Relaxed structures from a DFT study of CHCHCHCHCH adsorbed on Co/Si-terminated CoSi2(110)

They can include metastable forms and reference structures, such as a clean host or a free molecule. Learned potentials proposed many of the starting structures, and made any amorphous part.

A slab (C5Co30H5Si60), relaxed in rev-vdW-DF2 with the first 54 atoms held:
100
Lattice="11.3475 0 0 -3.7825 10.6985 0 0 0 25" pbc="T T F"
Co 0 0 6
Si 6.935 0.446 6
Si 9.456 1.337 6
Co 5.043 1.783 6
Si 0.63 2.229 6
Si 3.152 3.12 6
Co -1.261 3.566 6
Si 5.674 4.012 6
Si 8.195 4.904 6
Co 3.783 5.349 6
Si -0.63 5.795 6
Si 1.891 6.687 6
Co -2.522 7.132 6
Si 4.413 7.578 6
Si 6.935 8.47 6
Co 2.522 8.915 6
Si -1.891 9.361 6
Si 0.63 10.253 6
Si 1.261 0.446 7.891
Co 8.195 0.892 7.891
Si 3.783 1.337 7.891
Si 6.304 2.229 7.891
Co 1.891 2.675 7.891
Si 8.826 3.12 7.891
Si 0 4.012 7.891
Co 6.935 4.458 7.891
Si 2.522 4.904 7.891
Si 5.043 5.795 7.891
Co 0.63 6.241 7.891
Si 7.565 6.687 7.891
Si -1.261 7.578 7.891
Co 5.674 8.024 7.891
Si 1.261 8.47 7.891
Si 3.782 9.361 7.891
Co -0.63 9.807 7.891
Si 6.304 10.253 7.891
Co 0 0 9.783
Si 6.935 0.446 9.783
Si 9.456 1.337 9.783
Co 5.043 1.783 9.783
Si 0.63 2.229 9.783
Si 3.152 3.12 9.783
Co -1.261 3.566 9.783
Si 5.674 4.012 9.783
Si 8.195 4.904 9.783
Co 3.783 5.349 9.783
Si -0.63 5.795 9.783
Si 1.891 6.687 9.783
Co -2.522 7.132 9.783
Si 4.413 7.578 9.783
Si 6.935 8.47 9.783
Co 2.522 8.915 9.783
Si -1.891 9.361 9.783
Si 0.63 10.253 9.783
Co 8.188 0.896 11.621
Co 6.916 4.481 11.608
Co 0.627 6.22 11.646
Co 5.685 8.023 11.62
Si 1.247 0.436 11.686
Si 3.816 1.309 11.685
Si 6.298 2.248 11.686
Co 1.9 2.67 11.715
Si 8.807 3.133 11.688
Si -0.026 4.003 11.7
Si 2.547 4.919 11.72
Si 5.009 5.798 11.723
Si 7.574 6.686 11.694
Si -1.272 7.562 11.694
Si 1.276 8.449 11.662
Si 3.786 9.363 11.674
Co -0.612 9.803 11.735
Si 6.295 10.254 11.681
Si 0.511 2.19 13.449
Si 6.93 0.445 13.522
Si 3.197 3.15 13.484
Si -0.649 5.785 13.505
Si 1.891 6.746 13.5
Si 4.435 7.591 13.52
Si 6.889 8.434 13.549
Co 2.542 8.921 13.524
Si -1.985 9.31 13.466
Si 9.381 1.315 13.56
Co 5.07 1.878 13.568
Co 10.029 3.563 13.57
Si 5.704 4.066 13.551
Si 8.101 4.873 13.567
Co 8.806 7.095 13.574
Co 7.514 10.676 13.558
Co 3.758 5.416 13.675
Si 0.665 10.215 13.667
C 3.927 0.831 14.886
H 2.853 1.056 14.967
C 2.779 3.91 15.096
H 1.81 4.397 15.253
C 4.83 1.545 15.727
H 5.743 1.025 16.04
C 3.569 3.699 16.271
C 4.522 2.724 16.498
H 3.422 4.418 17.086
H 5.149 2.862 17.385

A slab (C5Co30H5Si60), relaxed in rev-vdW-DF2 with the first 54 atoms held:
100
Lattice="11.3475 0 0 -3.7825 10.6985 0 0 0 25" pbc="T T F"
Co 0 0 6
Si 6.935 0.446 6
Si 9.456 1.337 6
Co 5.043 1.783 6
Si 0.63 2.229 6
Si 3.152 3.12 6
Co -1.261 3.566 6
Si 5.674 4.012 6
Si 8.195 4.904 6
Co 3.783 5.349 6
Si -0.63 5.795 6
Si 1.891 6.687 6
Co -2.522 7.132 6
Si 4.413 7.578 6
Si 6.935 8.47 6
Co 2.522 8.915 6
Si -1.891 9.361 6
Si 0.63 10.253 6
Si 1.261 0.446 7.891
Co 8.195 0.892 7.891
Si 3.783 1.337 7.891
Si 6.304 2.229 7.891
Co 1.891 2.675 7.891
Si 8.826 3.12 7.891
Si 0 4.012 7.891
Co 6.935 4.458 7.891
Si 2.522 4.904 7.891
Si 5.043 5.795 7.891
Co 0.63 6.241 7.891
Si 7.565 6.687 7.891
Si -1.261 7.578 7.891
Co 5.674 8.024 7.891
Si 1.261 8.47 7.891
Si 3.782 9.361 7.891
Co -0.63 9.807 7.891
Si 6.304 10.253 7.891
Co 0 0 9.783
Si 6.935 0.446 9.783
Si 9.456 1.337 9.783
Co 5.043 1.783 9.783
Si 0.63 2.229 9.783
Si 3.152 3.12 9.783
Co -1.261 3.566 9.783
Si 5.674 4.012 9.783
Si 8.195 4.904 9.783
Co 3.783 5.349 9.783
Si -0.63 5.795 9.783
Si 1.891 6.687 9.783
Co -2.522 7.132 9.783
Si 4.413 7.578 9.783
Si 6.935 8.47 9.783
Co 2.522 8.915 9.783
Si -1.891 9.361 9.783
Si 0.63 10.253 9.783
Si 8.804 3.13 11.639
Si -0.004 4.04 11.647
Co 0.613 6.253 11.626
Co 5.662 8.008 11.609
Co -0.611 9.81 11.6
Si 1.253 0.412 11.714
Co 8.213 0.871 11.724
Si 3.796 1.321 11.678
Si 6.305 2.236 11.68
Co 1.883 2.653 11.706
Co 6.953 4.483 11.739
Si 2.508 4.918 11.675
Si 5.015 5.8 11.693
Si 7.567 6.723 11.677
Si -1.278 7.58 11.683
Si 1.269 8.47 11.697
Si 3.77 9.325 11.696
Si 6.364 10.191 11.735
Si 6.815 0.378 13.442
Si 9.553 1.223 13.49
Co 5.023 1.779 13.547
Si 0.611 2.247 13.535
Si 3.194 3.166 13.471
Co 10.093 3.511 13.482
Si 5.574 4.025 13.463
Si -0.687 5.8 13.521
Si 1.781 6.645 13.549
Si 4.455 7.603 13.543
Si -1.738 9.33 13.521
Co 3.722 5.392 13.574
Co 8.803 7.191 13.562
Si 6.835 8.395 13.581
Co 2.507 8.862 13.577
Si 0.589 10.216 13.581
Si 8.198 5.004 13.717
Co -3.705 10.522 13.698
H 7.707 2.76 14.533
C 8.487 3.505 14.786
C 0.827 1.201 15.062
C 9.636 1.393 15.435
C 9.61 2.921 15.421
H 1.793 0.927 15.494
C 10.979 0.722 15.639
H 8.853 0.922 16.046
H -1.049 3.476 16.07
H 7.258 10.689 16.453

A slab (C5Co30H5Si60), relaxed in rev-vdW-DF2 with the first 54 atoms held:
100
Lattice="11.3475 0 0 -3.7825 10.6985 0 0 0 25" pbc="T T F"
Co 0 0 6
Si 6.935 0.446 6
Si 9.456 1.337 6
Co 5.043 1.783 6
Si 0.63 2.229 6
Si 3.152 3.12 6
Co -1.261 3.566 6
Si 5.674 4.012 6
Si 8.195 4.904 6
Co 3.783 5.349 6
Si -0.63 5.795 6
Si 1.891 6.687 6
Co -2.522 7.132 6
Si 4.413 7.578 6
Si 6.935 8.47 6
Co 2.522 8.915 6
Si -1.891 9.361 6
Si 0.63 10.253 6
Si 1.261 0.446 7.891
Co 8.195 0.892 7.891
Si 3.783 1.337 7.891
Si 6.304 2.229 7.891
Co 1.891 2.675 7.891
Si 8.826 3.12 7.891
Si 0 4.012 7.891
Co 6.935 4.458 7.891
Si 2.522 4.904 7.891
Si 5.043 5.795 7.891
Co 0.63 6.241 7.891
Si 7.565 6.687 7.891
Si -1.261 7.578 7.891
Co 5.674 8.024 7.891
Si 1.261 8.47 7.891
Si 3.782 9.361 7.891
Co -0.63 9.807 7.891
Si 6.304 10.253 7.891
Co 0 0 9.783
Si 6.935 0.446 9.783
Si 9.456 1.337 9.783
Co 5.043 1.783 9.783
Si 0.63 2.229 9.783
Si 3.152 3.12 9.783
Co -1.261 3.566 9.783
Si 5.674 4.012 9.783
Si 8.195 4.904 9.783
Co 3.783 5.349 9.783
Si -0.63 5.795 9.783
Si 1.891 6.687 9.783
Co -2.522 7.132 9.783
Si 4.413 7.578 9.783
Si 6.935 8.47 9.783
Co 2.522 8.915 9.783
Si -1.891 9.361 9.783
Si 0.63 10.253 9.783
Co 8.217 0.905 11.591
Si 2.476 4.927 11.62
Si 5.054 5.825 11.647
Co 0.595 6.233 11.645
Co 5.654 8.049 11.63
Co -0.648 9.798 11.591
Si 1.251 0.423 11.696
Si 3.805 1.308 11.697
Si 8.852 3.122 11.711
Si -0.019 3.988 11.723
Si 7.538 6.713 11.656
Si -1.28 7.582 11.683
Si 1.256 8.462 11.668
Si 3.756 9.378 11.695
Si 6.324 10.253 11.69
Si 6.292 2.17 11.758
Co 1.932 2.673 11.756
Co 6.935 4.441 11.756
Co 3.734 5.358 13.43
Si 9.435 1.225 13.526
Si 0.584 2.185 13.486
Si 5.59 3.968 13.513
Si 8.235 4.986 13.536
Si -0.649 5.786 13.523
Si 1.9 6.74 13.528
Co 8.814 7.16 13.515
Si 4.356 7.591 13.518
Si 6.903 8.435 13.528
Si 7.129 0.436 13.592
Co 5.111 1.461 13.649
Si 3.227 3.119 13.612
Co 2.469 8.99 13.567
Si -1.883 9.372 13.561
Si 0.465 10.066 13.551
Co 7.56 10.673 13.579
Co 10.1 3.469 13.65
C 3.776 2.105 15.085
C 8.426 3.884 15.053
C 5.955 3.498 15.37
H 3.135 1.347 15.547
C 5.095 2.262 15.575
H 9.415 3.824 15.573
C 7.395 3.272 15.691
H 5.588 4.34 15.998
H 5.419 1.594 16.386
H 7.603 2.602 16.54

A slab (C5Co30H5Si60), relaxed in rev-vdW-DF2 with the first 54 atoms held:
100
Lattice="11.3475 0 0 -3.7825 10.6985 0 0 0 25" pbc="T T F"
Co 0 0 6
Si 6.935 0.446 6
Si 9.456 1.337 6
Co 5.043 1.783 6
Si 0.63 2.229 6
Si 3.152 3.12 6
Co -1.261 3.566 6
Si 5.674 4.012 6
Si 8.195 4.904 6
Co 3.783 5.349 6
Si -0.63 5.795 6
Si 1.891 6.687 6
Co -2.522 7.132 6
Si 4.413 7.578 6
Si 6.935 8.47 6
Co 2.522 8.915 6
Si -1.891 9.361 6
Si 0.63 10.253 6
Si 1.261 0.446 7.891
Co 8.195 0.892 7.891
Si 3.783 1.337 7.891
Si 6.304 2.229 7.891
Co 1.891 2.675 7.891
Si 8.826 3.12 7.891
Si 0 4.012 7.891
Co 6.935 4.458 7.891
Si 2.522 4.904 7.891
Si 5.043 5.795 7.891
Co 0.63 6.241 7.891
Si 7.565 6.687 7.891
Si -1.261 7.578 7.891
Co 5.674 8.024 7.891
Si 1.261 8.47 7.891
Si 3.782 9.361 7.891
Co -0.63 9.807 7.891
Si 6.304 10.253 7.891
Co 0 0 9.783
Si 6.935 0.446 9.783
Si 9.456 1.337 9.783
Co 5.043 1.783 9.783
Si 0.63 2.229 9.783
Si 3.152 3.12 9.783
Co -1.261 3.566 9.783
Si 5.674 4.012 9.783
Si 8.195 4.904 9.783
Co 3.783 5.349 9.783
Si -0.63 5.795 9.783
Si 1.891 6.687 9.783
Co -2.522 7.132 9.783
Si 4.413 7.578 9.783
Si 6.935 8.47 9.783
Co 2.522 8.915 9.783
Si -1.891 9.361 9.783
Si 0.63 10.253 9.783
Co 6.933 4.449 11.621
Co 0.623 6.257 11.622
Co 5.68 8.008 11.621
Co -0.629 9.816 11.621
Si 1.253 0.444 11.703
Co 8.229 0.881 11.716
Si 3.783 1.333 11.684
Si 6.304 2.233 11.684
Co 1.857 2.684 11.718
Si 8.833 3.121 11.702
Si -0.045 4.053 11.699
Si 2.519 4.931 11.679
Si 5.035 5.789 11.698
Si 7.58 6.695 11.689
Si -1.276 7.57 11.689
Si 1.269 8.476 11.697
Si 3.785 9.333 11.679
Si 6.349 10.211 11.699
Si 6.846 0.376 13.433
Si 3.24 3.19 13.434
Si 9.539 1.268 13.547
Co 5.043 1.783 13.548
Si 8.117 4.965 13.52
Si -0.602 5.805 13.548
Si 1.832 6.643 13.547
Si 4.471 7.621 13.547
Si 6.904 8.458 13.548
Si -1.811 9.301 13.521
Si 0.547 2.297 13.55
Co 10.004 3.631 13.619
Si 5.699 4.039 13.56
Co 3.781 5.392 13.565
Co -2.522 7.133 13.577
Co 2.522 8.873 13.564
Si 0.604 10.225 13.561
Co -3.701 10.631 13.619
H 2.148 0.972 14.992
C 1.082 1.241 14.986
C 8.999 2.32 14.984
H 7.934 2.592 14.985
C 0.507 1.182 16.278
C 9.564 2.359 16.28
C 10.707 1.766 16.829
H 1.144 0.691 17.024
H 8.922 2.839 17.03
H 10.704 1.756 17.923
